Q: What does rev-vdW-DF2 give for substrate-free 1L 2H-MoS2 with one W adatom (remark: the same atoms are lower as another defect; not checked against measurements)?
A: The binding energy of the free neutral atom to the sheet (positive if bound) is 3.07 eV.

Q: What does rev-vdW-DF2 give for substrate-free 1L 2H-MoSe2 with one F adatom (remark: not checked against measurements)?
A: The binding energy of the free neutral atom to the sheet (positive if bound) is 1.95 eV.

Task: estimate the r²SCAN+rVV10 result for substrate-free 1L 2H-MoTe2 with one Sb adatom (remark: not checked against measurements).
Answer: binding energy of the free neutral atom to the sheet (positive if bound) 0.40 eV

Task: estimate the HSE result for an adatom of Mo on free-standing monolayer 2H-WS2 (remark: the same atoms are lower as another defect; not checked against measurements).
Answer: binding energy of the free neutral atom to the sheet (positive if bound) 0.36 eV

Task: estimate the r²SCAN+rVV10 result for substrate-free 1L 2H-WSe2 with one F adatom (remark: not checked against measurements).
Answer: binding energy of the free neutral atom to the sheet (positive if bound) 1.53 eV

Q: What does r²SCAN+rVV10 give for I adatom on free-standing monolayer h-BN (remark: not checked against measurements)?
A: The binding energy of the free neutral atom to the sheet (positive if bound) is 0.39 eV.